First-principles data

We ran r²SCAN+D3(BJ)+SOC on a (101)-oriented surface of tetragonal NaPoSe₂ (I4₁/amd) (16.0 Å film) and found that its work function is 4.20 eV.
When the (100) surface of Au3Ag6In2 (C2/m) (8.7 Å film) is calculated with DFT-PBEsol, the work function is 4.35 eV.
When the (11-20) surface of Co3PdNi2 (P-6m2) (7.6 Å film) is calculated with DFT-PBEsol, the density of states within about 0.2 eV of the Fermi level is 1.294 states/eV per atom, the spin polarisation near the Fermi level is -78.38 % and the largest spin moment on one atom is 1.987 μB.
We ran BEEF-vdW on a Hg atom occupying an In lattice site in orthorhombic In₂Ga₃As₄Sb (F222) (1 in 6) and found that its substitution energy is 0.89 eV.
When a neutral Mn vacancy in Cu2Sb-type MnAlGe (P4/nmm) (24-atom cell) is calculated with DFT-PBEsol, the density of states within about 0.4 eV of the Fermi level is 0.473 states/eV per atom, the spin polarisation near the Fermi level is -20.16 %, the net spin moment of the cell is 12.8 μB and the largest spin moment on one atom is 2.197 μB.
When a Pd atom occupying a Pt lattice site (4-fold site) in orthorhombic Sr₂MnPt₃Si₄ (C222) (1 in 9) is calculated with DFT-PBEsol, the density of states within about 0.4 eV of the Fermi level is 0.545 states/eV per atom, the spin polarisation near the Fermi level is -5.84 %, the net spin moment of the cell is 8.114 μB and the largest spin moment on one atom is 2.786 μB.
We ran PET-OMat-S (machine-learned potential) on a (010)-oriented surface of monoclinic Y₃Zn₂Si₄ (C2/m) (8.1 Å film) and found that its surface energy is 1.15 J/m².
When a B atom occupying a Si lattice site (next to 2 Ge and 2 Si) in orthorhombic Si₂GeSn (Pmm2) (under +1.5% of biaxial strain in the (001) plane ({001} on the underlying tetragonal axes), 25% B) is calculated with LDA (VWN), the calculated gap between filled and empty levels is 0.000 eV.
We ran DFT-r2SCAN on a Ta atom occupying a Ru lattice site in FeSi-type RuSi (1 in 16) and found that its calculated gap between filled and empty levels is 0.000 eV.
We ran HSE12 on tetragonal SrIr₂Si₂ (I4/mmm) and found that its calculated band gap is 0.00 eV.
When a (0001)-oriented surface of trigonal Co₂Ni₃Cu (P3̄m1) (12.1 Å film) is calculated with DFT-r2SCAN, the surface energy is 1.91 J/m².
When a (010)-oriented surface of monoclinic SrY₂Ni₄Ga₂ (C2/m) (8.1 Å film) is calculated with DFT-HSE06, the calculated band gap is 0.00 eV.
We ran vdW-DF-cx on Na2MnSnO4 (P2/m) and found that its density of states within about 0.4 eV of the Fermi level is 0.150 states/eV per atom, its spin polarisation near the Fermi level is 82.30 % and its largest spin moment on one atom is 4.455 μB.
We ran DFT (LDA) on an ultrathin sheet of hexagonal MnS₂ (P6₃mc) (4 layers) and found that its density of states within about 0.2 eV of the Fermi level is 0.558 states/eV per atom, its spin polarisation near the Fermi level is -11.92 % and its largest spin moment on one atom is 2.575 μB.
When hexagonal MgCu₂ (P6₃/mmc) is calculated with DFT-r2SCAN, the lattice constant a is 4.926 Å and the lattice constant c is 8.013 Å.
When HfZrAg (I4mm) is calculated with DFT-r2SCAN, the formation energy is -0.11 eV per atom.
We ran PBEsol+DMFT on a Ga atom occupying a Pd lattice site in orthorhombic BaPdCl₄ (Pbcn) (1 in 4) and found that its largest lasting moment of a d shell in the paramagnet is 0.770 μB and its largest instantaneous moment of a d shell is 0.916 μB.
We ran DFT-r2SCAN on a Nb atom occupying a Ta lattice site in monoclinic TaMoAs₄ (Cm) (1 in 6) and found that its density of states within about 0.4 eV of the Fermi level is 0.422 states/eV per atom.
When a (112̄0)-oriented surface of trigonal SrCu₂Se₂ (P3̄m1) (8.2 Å film) is calculated with PET-OMat-S+D3(BJ) (machine-learned potential), the surface energy is 0.70 J/m².
When a (100)-oriented surface of orthorhombic BaMgS₂ (Pnma) (14.3 Å film) is calculated with HISS+SOC, the electron affinity is 3.57 eV.
When monoclinic GeAsSe (C2/m) is calculated with HISS, the calculated smallest direct gap is 1.632 eV.
When a (0001) film of Zr2CuZn6 (about 11 Å thick (on the ordered crystal's own axes)) is calculated with DFT-PBEsol, the density of states within about 0.2 eV of the Fermi level is 0.881 states/eV per atom.
We ran DFT-HSE06 on Mg3MoO6 (R-3) and found that its calculated widest gap near the Fermi level is 3.823 eV and its calculated gap between filled and empty levels is 3.823 eV.
We ran DFT-PBEsol on a neutral Zn vacancy (site 3 of 3) in monoclinic Cu₆Zn₆In (C2/m) (26-atom cell) and found that its density of states within about 0.4 eV of the Fermi level is 0.273 states/eV per atom.
We ran DFT-PBEsol on a Sn atom occupying an In lattice site in trigonal La₃RhPt₂In₃ (P31m) (1 in 9) and found that its density of states within about 0.4 eV of the Fermi level is 0.688 states/eV per atom.
When a neutral Zn-on-Cd antisite (next to 1 S and 3 Te) in Cd3ZnSTe3 (Amm2) (32-atom cell, from the pure elements) is calculated with PET-OMat-S (machine-learned potential), the formation energy is 0.00 eV.
We ran MACE-MPA-0 (machine-learned potential) on Sb substituting for Sn (site 1 of 2) in Au3In4Sn2 (P3m1) (1 in 8) and found that its substitution energy is 0.24 eV.
We ran DFT-r2SCAN on a (110)-oriented surface of tetragonal CsKPdH₂ (I4mm) (6.0 Å film) and found that its electron affinity is 1.14 eV.
We ran SevenNet-0 (machine-learned potential) on BaMgAsH (P3m1) and found that its volume is 23.1 Å³ per atom.
When monoclinic Ag₂HfS₂Te (C2/m) is calculated with DFT-PBEsol (remark: doubtful), the mean electron effective mass is 0.24 electron masses.
We ran BEEF-vdW on an Ir atom occupying a Fe lattice site in L10 NiFe (P4/mmm) (1 in 16) (remark: doubtful: it includes the strain energy of another functional's geometry) and found that its substitution energy is 0.08 eV.
When a neutral O vacancy (next to 2 Ru) in orthorhombic RuWO₅ (Pmma) (28-atom cell, from the pure elements) is calculated with DFT-HSE06 (remark: doubtful: it includes the strain energy of another functional's geometry), the formation energy is 3.40 eV.